First-principles data

1. As4SeO7 (P-1, no. 2): rev-vdW-DF2 hole eff. mass (directional harmonic avg.) 1.736 m0